First-principles data

HSE06 predicts that the (001) surface of Pt5Ge2 (space group C2/c) (11.1 Å film) has a work function of 4.82 eV.